{"compound": "Zr4P3S", "space_group": "R-3m", "system": "Nb substituting for Zr (next to 6 P), 1 in 16", "method": "optPBE-vdW", "remark": "doubtful: the cells may differ in a second way, such as a distortion that only some of them made, so their differences needn't come from the stated change", "DOS near E_F (about ±0.4 eV) [states/eV per atom]": 0.461}
{"compound": "Mo4Cr3", "space_group": "I4/mmm", "method": "DFT-LDA", "DOS near E_F (about ±0.2 eV) [states/eV per atom]": 0.728}
{"compound": "3R-AgInO2", "system": "Hg_In, 1 in 7", "method": "DSH", "remark": "doubtful", "total spin moment per cell [μB]": 0.500, "largest single-site spin moment (m_max) [μB]": 0.057}
{"compound": "MgPt2Al", "space_group": "P4/mmm", "method": "PET-OMat-S (machine-learned potential)", "lowest q = 0 optical phonon frequency ν_opt (minus sign if imaginary) [cm^-1]": 70.78}
{"compound": "Ba4Te3Se", "space_group": "Im-3m", "method": "HSE06 hybrid DFT", "calculated electronic band gap [eV]": 1.6}
{"compound": "Al2MnWO8", "space_group": "Cmmm", "system": "Cd_Al, 1 in 4", "method": "r2SCAN meta-GGA", "remark": "doubtful", "substitution energy [eV]": 7.2}
{"compound": "Ni3C", "space_group": "R-3c", "system": "N_C, 1 in 8", "method": "AM05", "DOS near E_F (about ±0.4 eV) [states/eV per atom]": 0.662}
{"compound": "K2PtI4", "space_group": "P4/mmm", "method": "TPSS", "direction-averaged hole mass m_h (harmonic mean) [m_0]": 2.056}
{"compound": "CaPtAs", "space_group": "P-6m2", "system": "neutral Pt_As (site 2 of 2), 36-atom cell", "method": "r2SCAN meta-GGA", "avg. 1NN radial relaxation around the defect (+ outward, − inward) [Å]": 0.150, "maximum change in position of a host atom [Å]": 0.152}
{"compound": "SrHI", "system": "S substituting for I in a sheet, 1 in 8", "method": "DFT-LDA", "ionization potential [eV]": 6.3}
{"compound": "alpha-Mg2C3", "system": "(001) face, 7.4 Å film", "method": "HISS", "calculated minimum direct band gap [eV]": 2.091}
{"compound": "NaAlPb2O6", "space_group": "R3", "system": "Pd_Na, 1 in 4", "method": "GGA-PBEsol", "remark": "doubtful: the moment doesn't fit the electron count, so bands are partly filled on this k-mesh", "total spin moment per cell [μB]": 1.593, "largest single-site spin moment (m_max) [μB]": 1.064}
{"compound": "CaNi4Ga8", "space_group": "C2/m", "method": "r2SCAN+rVV10", "DOS near E_F (about ±0.4 eV) [states/eV per atom]": 0.335}
{"compound": "Mg3Y", "space_group": "Pm-3m", "method": "HSE06 hybrid DFT", "remark": "doubtful", "DOS near E_F (about ±0.4 eV) [states/eV per atom]": 0.630}
{"compound": "HgZn2S2Te", "space_group": "Imm2", "system": "(100) surface, 4.0 Å film", "method": "HSE06 hybrid DFT", "mean nearest-neighbor separation [Å]": 2.363, "slab thickness between the outermost nuclei [Å]": 3.087, "shortest nearest-neighbor distance [Å]": 2.260}
{"compound": "LaRuNiGa2", "space_group": "P4/nmm", "method": "MACE-MPA-0 (machine-learned potential)", "elastic stiffness coefficient c11 [GPa]": 133.9, "elastic stiffness coefficient c12 [GPa]": 50.48, "elastic stiffness coefficient c13 [GPa]": 56.35, "elastic stiffness coefficient c33 [GPa]": 114.7, "elastic stiffness coefficient c44 [GPa]": -2.18}
{"compound": "Fe3Co2Pt3Ni4", "space_group": "Pm", "system": "neutral V_Pt (next to 3 Co, 4 Fe, 1 Ni and 4 Pt), 24-atom cell", "method": "HSE06 hybrid DFT", "remark": "doubtful: the cells may be in different spin or electronic states, so their differences needn't come from the stated change", "total spin moment per cell [μB]": 36.95}
{"compound": "TiMoTaC3", "space_group": "C2/m", "system": "(010) face, 13.9 Å film", "method": "GGA-PBEsol", "surface energy σ [J/m²]": 3.6}
{"compound": "LaIr2GeSi", "space_group": "I4mm", "system": "(100) face, 12.4 Å film", "method": "GGA-PBEsol", "surface energy σ [J/m²]": 1.8}
{"compound": "MgAu2Sn", "space_group": "Fm-3m", "method": "MACE-MPA-0 (machine-learned potential)", "elastic stiffness coefficient c11 [GPa]": 69.31, "elastic stiffness coefficient c12 [GPa]": 72.15, "elastic stiffness coefficient c44 [GPa]": 8.22}
{"compound": "SrAu2AgAl2", "system": "slab model of the (11-20) surface, about 9 Å thick, with Li for the outermost Ag", "method": "r2SCAN meta-GGA", "E_vac − E_F [eV]": 3.9}
{"compound": "Pt3In", "space_group": "I4/mmm", "method": "r2SCAN+SOC", "DOS near E_F (about ±0.2 eV) [states/eV per atom]": 0.771, "average Fermi velocity [10⁵ m/s]": 3.296}
{"compound": "double perovskite Sr2AlNbO6", "system": "Be_Al, 1 in 4", "method": "HSE06 hybrid DFT", "remark": "doubtful", "total spin moment per cell [μB]": 0.500, "largest single-site spin moment (m_max) [μB]": 0.065}
{"compound": "CaNiIn4", "space_group": "Cmcm", "system": "(110) surface, 4.2 Å film", "method": "GGA-PBEsol", "surface energy σ [J/m²]": 0.9}